With r²SCAN-D4//ωB97X-D3(BJ), we obtain for the homogeneous gas reaction in which TiF4 and AlH3 swap ligands to yield TiHF3 and AlH2F (remark: not checked against measurements) a TS enthalpy at 298 K relative to separated reactants (singlet pathway, step 2 of 2) of -70.1 kJ mol⁻¹.
Calculations on gas-phase OH⁺ formation via e⁻ + SnCl(OH)2 → SnCl(OH) + OH⁺ + 2e⁻ with ωB97M-V//ωB97X-D3(BJ) (remark: not checked against measurements) yield a thermodynamic energy threshold E_thr at 0 K of 14.72 eV.
With r²SCAN, we obtain for La2Rh3Si5 (Ibam, #72) (at the r2SCAN equilibrium geometry, lattice constants ordered c < a < b) a ballistic-limit conductance per cross-sectional area, current crossing the (001) plane of 0.355 ×10¹⁵ S/m², a ballistic-limit conductance per cross-sectional area, current crossing the (100) plane of 0.237 ×10¹⁵ S/m², a ballistic-limit conductance per cross-sectional area, current crossing the (010) plane of 0.289 ×10¹⁵ S/m², a ballistic-limit conductance per cross-sectional area, current crossing the (110) plane of 0.270 ×10¹⁵ S/m², a ballistic-limit conductance per cross-sectional area, current crossing the (101) plane of 0.328 ×10¹⁵ S/m² and a ballistic-limit conductance per cross-sectional area, current crossing the (011) plane of 0.344 ×10¹⁵ S/m².
With LC-ωPBE-D3(BJ)/SMD//B3LYP-D4 with no outer waters, we obtain for the aqueous conversion of [In(HO2)(OH)(H2O)4]⁺ (octahedral, singlet, ligand bound by 1 O, protonated at O) to [In(H2O2)(OH)2(H2O)3]⁺ (octahedral, singlet, ligand bound by 1 OH, protonated at O and coordinated O) (balanced by liquid water; ligand, in any protonation state: peroxide) (remark: not checked against measurements) a standard free energy change ΔG° at 25 °C of 8.2 kJ mol⁻¹.
Calculations on w-GaN with 6.25% Zr and 2.08% compensating vacancies on the cation sublattice (fully relaxed, one Ga44Zr3N48 SQS, uniform switching through the layered hexagonal (P6_3/mmc) structure) with r²SCAN+rVV10 yield a mean anion displacement relative to the cations of 1.244 Å and an average dynamical charge per anion along the switching path of -2.97 e.
Calculations on an H atom (neighbours Ga at 1.66 Å (which has 3 O), In at 2.40 Å (4 O); nearest O at 2.79 and 2.80 Å) at an O vacancy holding one H (charge 0; as H on metal; the missing O was bonded to 2 In, 1 Ga and 1 Zn; nearest metals Ga at 1.9 Å, In at 2.4 Å, Zn at 2.5 Å, In at 2.6 Å and In at 3.6 Å) in amorphous multicomponent oxide with In, Ga and Zn cations in a mole ratio of 3:2:1 with HSE06 on r²SCAN geometries (remark: a learned potential made the glass; it may ionize in a larger cell; this form is never the stable one in HSE06) yield a local s spin magnetization inside the PAW sphere of 0.031 electrons.
With r²SCAN, we obtain for Al substituting for Ni at the Σ9 (221)[1-10] symmetric tilt grain boundary in CsCl-type NiAl (substituting for Ni 2.8 Å from the boundary plane, one antisite atom per 0.74 nm²) (remark: not checked against measurements) a segregation energy E_seg (zero: solute substituting in bulk NiAl, negative: bound) of -0.69 eV.
With r²SCAN+rVV10//rev-vdW-DF2, we obtain for the sublimation Al2(dmae)2Cl4(s) → Al2(dmae)2Cl4(g) (molecular crystal, space group P21/c, Z = 2 in the primitive cell, hypothetical structure based on the Ga analogue) (remark: the same calculation in rev-vdW-DF2 missed its lab check on differences between like compounds) a sublimation energy excluding zero-point and thermal contributions of 151.8 kJ mol⁻¹ and a Δ_subH at 298 K of 147.0 kJ mol⁻¹.
Calculations on hydrogen adatom on the (100) face of TiN with both nitrogen and titanium in the terminating layer with rev-vdW-DF2 yield a shortest H-Ti distance (adsorbate H, surface Ti) of 1.77 Å.
Calculations on an O atom (neighbours In at 2.17 Å (which has 6 O), In at 2.20 Å (6 O), In at 2.22 Å (5 O), In at 2.35 Å (6 O); 3.88 Å from the defect) at an O vacancy holding one H (charge +1; as H on metal; the missing O was bonded to 4 In; nearest metals In at 2.0 Å, In at 2.1 Å, In at 2.2 Å, In at 2.8 Å and In at 3.7 Å) in amorphous multicomponent oxide with In, Ga and Zn cations in a mole ratio of 4:1:1 with r²SCAN ΔSCF (remark: not checked against measurements; a learned potential made the glass; without the cell's charged background, about 0.2 eV higher per unit of positive charge) yield a ΔBE(O 1s) relative to the O mean in the defect-free film of 0.00 eV.
Calculations on anti-aligned bilayer PtS2 under interlayer sliding (initial stacking AbC AcB, final stacking AbC BaC) (vertical pressure Pz = 2 GPa, site labels in bottom-up order, uppercase anions) with rev-vdW-DF2 (remark: not checked against measurements; sensitive to the choice of valence shells) yield a shear domain wall energy (Frenkel-Kontorova model) of 1.191 eV/nm, a line energy of a tensile domain wall in the Frenkel-Kontorova model of 1.979 eV/nm and a tensile soliton width (Frenkel-Kontorova model) of 3.79 nm.
Calculations on a shorted capacitor of polar (Pca21) Hf0.5Zr0.5O2 (001) between Mo(110) electrodes (8 cation planes thick, ordered alloy, bcc Mo strained to fit the film, abrupt single-domain model, polarization counted from cubic fluorite, with Ta in place of all the outermost cations and 1/2 O added for each outermost cation at its top interface, at the top electrode) with PBEsol on r²SCAN+rVV10 geometries (remark: the same calculation in r2SCAN+rVV10 missed its lab check; includes any change in the interface's bonding) yield a change in electron barrier height on polarisation reversal (pointing away from the electrode minus towards it) of 0.71 eV.
Calculations on the process e⁻ + CF3SH → CF3⁻ + SH (DEA, gas phase) (parent molecule: trifluoromethanethiol) with PBE0-D3(BJ)//ωB97X-D3(BJ) (remark: not checked against measurements) yield a thermodynamic energy threshold E_thr at 0 K of 1.67 eV.
With r²SCAN with spin–orbit coupling + Boltzmann transport with a constant mean free path, we obtain for Li3Au (Fm-3m) (r2SCAN structure) (remark: not checked against measurements; the lattice has imaginary phonons at 295 K in one or more functionals) a transverse ordinary magnetoresistance Δρ/ρ0 (three-axis mean, B × mean free path = 100 T·nm) of 0.37 %, a transverse ordinary magnetoresistance Δρ/ρ0 (three-axis mean, B × mean free path = 1000 T·nm) of 16 %, an ordinary (orbital) longitudinal magnetoresistance averaged over three axes at a field–mean-free-path product of 100 T nm of 0.16 % and an ordinary (orbital) longitudinal magnetoresistance averaged over three axes at a field–mean-free-path product of 1000 T nm of 8.1 %.
Calculations on the aqueous conversion of [Cd(NO3)2(H2O)4] (pentagonal bipyramidal, singlet, ligand bound by 3 O) to [Cd(NO3)2(H2O)2] (octahedral, singlet, ligand bound by 4 O) (balanced by liquid water; ligand, in any protonation state: nitrate) with PBE0-D3(BJ)/SMD//B3LYP-D4 with no outer waters (remark: not checked against measurements) yield a standard free energy change ΔG° at 25 °C of 5.0 kJ mol⁻¹.
With PBEsol + transition-state theory with r²SCAN vibrations, we obtain for pentatitanium trisilicide (P63/mcm, #193) (Ti-rich by 0.2 at.%) (remark: the same calculation in r2SCAN missed its lab check on diffusion in compounds; a lower path may exist) an in-plane (basal) diffusion activation energy Q of Ti at 300 °C (net atomic transport, not tracer) of 4.56 eV, a base-10 logarithm of the in-plane (basal) diffusion coefficient of Ti for net transport rather than tracer motion, in cm²/s, at 100 °C of -60.7, a base-10 logarithm of the in-plane (basal) diffusion coefficient of Ti for net transport rather than tracer motion, in cm²/s, at 300 °C of -39.7 and a base-10 logarithm of the in-plane (basal) diffusion coefficient of Ti for net transport rather than tracer motion, in cm²/s, at 400 °C of -33.7.
With HSE06, we obtain for a silicon dangling bond back-bonded to three silicon atoms near the interface of HfSiO4 with Si(001) (0.7 Å below the upper HfSiO4/Si(001) interface (interface 1), in the Si) (remark: one site in one model) a net spin moment, q = 0 of 1 Bohr magnetons, a shortest interatomic distance from the Si atom to a bonded neighbor, Si, charge state 0 of 2.32 Å, an IAO charge of the Si atom, charge state 0 of -0.03 e and a maximum Hirshfeld spin moment on a single atom (Si), charge state 0 of 0.57 Bohr magnetons.
Calculations on As replacing O (As_O) in monoclinic hafnium oxide (net charge -1, at the O lattice position having 3 Hf atoms 2.04 to 2.14 Å away) with r²SCAN (remark: such values missed their lab check, which had only other elements; the frozen core may make Hf's shifts 10 to 20% too large) yield an average change in hafnium 4f binding energy from its perfect-crystal value for 2 atoms 2.4 Å from the defect center (initial-state approximation) of -0.53 eV, a Hf 4f XPS binding energy shift from the pristine host (initial-state approximation, one atom 2.6 Å away from the defect center) of -0.22 eV, a Hf 4f XPS binding energy shift from the pristine host (initial-state approximation, one atom 2.8 Å away from the defect center) of -0.20 eV and a Hf 4f XPS binding energy shift from the pristine host (initial-state approximation, one atom 3.1 Å away from the defect center) of -0.14 eV.
With RPBE ΔSCF on r²SCAN+rVV10 geometries, we obtain for a C atom (bonded to H, 2 C and Zr; one of 5 alike) of intact adsorbed ZrCp(NMe2)3 on bare Ru(0001) (coverage 0.99 per nm²) (remark: not checked against measurements; the hole is probably overscreened in this small cell; a charge-transfer final state, so the main line may lie higher) a core-level C 1s binding-energy shift (relative to C bonded to H, 2 C and Zr in gaseous ZrCp(NMe2)3, after adding the adsorbate-free surface's work function) of 0.20 eV.
With transition-state theory on optB88-vdW//r²SCAN+rVV10 (no better than guessing on published processes), we obtain for the initial uptake of bis(tert-butylimido)bis(dimethylamido)molybdenum after the inhibitor bis(dimethylamino)dimethylsilane (100 Pa; a layer with a one-molecule gap in each cell wherever it stays) on bare TiN(100) vs. a-Al2O3, σ(OH) = 7.2 nm⁻² (gas-phase precursor at a pressure of 10 Pa) (remark: r2SCAN+rVV10 missed its lab check on sticking probabilities; first steps on ideal surfaces, not a film's selectivity; one patch of a glass that a learned potential made; the slab has a lower form; this approach missed its lab check on selectivity; uptake on TiN(100) may be too high) a log10 of the uptake rate on TiN(100) over that on Al2O3 at 150 °C of 0.2.
With r²SCAN, we obtain for a Ga atom (bonded to 5 O; 3.66 Å from the defect) at interstitial H (charge +1; as a hydroxyl; nearest metals Ga at 2.4 Å, In at 2.5 Å, Ga at 2.5 Å, Zn at 2.6 Å and Ga at 2.9 Å) in amorphous multicomponent oxide with In, Ga and Zn cations in a mole ratio of 2:2:1 (remark: such values missed their lab check; a learned potential made the glass) a ⁷¹Ga quadrupolar coupling constant C_Q of -8.4 MHz and an EFG asymmetry parameter η of 0.25.
With PBEsol, we obtain for diffusion of the Si self-interstitial along the (011) twin boundary in MnP-type NiSi (remark: not checked against measurements; the defect's lowest form includes an antisite, and might come apart) a migration energy barrier in the [100] direction of 0.88 eV, a migration energy barrier in the [01-1] direction of 0.88 eV, a migration barrier along the easiest direction, referenced to bulk of -0.25 eV and a migration barrier in the easiest direction minus the bulk's, plus the segregation energy of -0.75 eV.
Calculations on the gas-phase reaction Mo(Me-amd)3 → Mo(Me-amd)2 + Me-amd (Me-amd: N,N'-dimethylacetamidinato) with a collision-limit estimate on ωB97M(2)//PBE0-D3(BJ) (remark: not checked against measurements) yield a log10 of the upper limit to the high-pressure-limit rate constant (s⁻¹) at 200 °C of -19.7, a log10 of the upper limit to the high-pressure-limit rate constant (s⁻¹) at 300 °C of -12.8 and a log10 of the upper limit to the high-pressure-limit rate constant (s⁻¹) at 400 °C of -7.9.
Calculations on Lu,Nb-codoped polar orthorhombic ZrO2 (Pca2₁) with 6.25% Lu and 6.25% Nb on the cation sites (zero pressure, single Zr28Lu2Nb2O64 SQS realization, uniform (no nucleation or domain walls) switching through the tetragonal phase) with LDA (remark: the same calculation in r2SCAN+rVV10 missed its lab check; real films switch at far lower fields) yield an intrinsic Ec from the steepest slope of the path (forward) of 10.2 MV/cm and an intrinsic coercive field from the maximum slope of the switching path, backward of 10.5 MV/cm.
With r²SCAN+rVV10//rev-vdW-DF2, we obtain for amidinate ligand loss Al(Me-amd)(CH3)* → Al(CH3)* + Me-amd* on mixed Al/Co-terminated CoAl(110) (Me-amd: N,N'-dimethylacetamidinate) (remark: this method puts whole depositions too far uphill; the slab's lower magnetic state isn't used) a ΔE of reaction with adsorbates at infinite separation of -0.34 eV.
With HSE06, we obtain for Pt on Si's site in α-quartz SiO2 (P3221) (charge +1, spin 1/2, about C2 symmetry, nucleus: O with 2 Si at 1.60 to 1.61 Å, 4.27 Å from the atom with the most spin, mean of 2 alike) (remark: the ground state is unsure) a local p-channel spin population (PAW-sphere projection) of 0.014 electrons.
With a collision-limit estimate on ωB97M(2)//PBE0-D3(BJ) with Lindemann falloff, we obtain for the gas-phase reaction Al(acac)I2 → Al(acac)I + I (acac: acetylacetonate) (remark: not checked against measurements) a log10 of an upper bound on the rate constant in s⁻¹ at 300 °C, in 100 Pa of N2 of -16.2.
Calculations on the reaction O-H* + SiH3Me → O-SiH2Me* + H2 (SiH3Me = methylsilane) on amorphous Al2O3 surface bearing 7.2 OH groups per nm² (1.11 nm² periodic slab model) with r²SCAN+rVV10 (remark: this method missed its lab check on barriers; a higher saddle may lie on the way; one patch of a glass that a learned potential made; other bonds change too; the slab has a lower form) yield a transition-state energy referenced to the reactants at infinite separation of 0.16 eV.
Calculations on an O vacancy near the interface of Al2SiO5 on GaN(0001) (5.0 Å into the amorphous Al2SiO5 from interface 1, the Ga face, (0001), of GaN against Al2SiO5, total charge +1, reaction: H in the O vacancy → the vacancy + H on a nearby anion) with r²SCAN (remark: one path at one site in one model; not checked against measurements) yield an energy barrier from the initial state to the transition state of 2.49 eV.
With ωB97M(2)//PBE0-D3(BJ), we obtain for the gas-phase reaction In(NiPr2)3 → In(NiPr2)2 + NiPr2 (remark: not checked against measurements) an enthalpy of bond dissociation at 298 K of 229.5 kJ mol⁻¹.
Calculations on the reaction O-H* + Mo(NtBu)2(NMe2)2 → O-Mo(NtBu)(NHtBu)(NMe2)2* (Mo(NtBu)2(NMe2)2 = bis(tert-butylimido)bis(dimethylamido)molybdenum) on β-Si3N4(0001) with 6.0 OH/nm² and 6.0 NH/nm² (1.50 nm² periodic slab model) with r²SCAN+rVV10 (remark: not checked against measurements; the slab has a lower form) yield a ΔE, separated reactants → adsorbed products of -1.30 eV.
Calculations on polar orthorhombic (Pca21) Hf0.5Zr0.5O2 with Ce on 6.25% of the cation sites (stress-free, one quasi-random Hf15Zr15Ce2O64 cell, single domain, axis 1 the long one and 3 along the polarization as counted from fluorite) with HSE06 (remark: not checked against measurements) yield an elastic stiffness constant C44 of 91 GPa, an elastic stiffness constant C55 of 82 GPa and an elastic stiffness constant C66 of 121 GPa.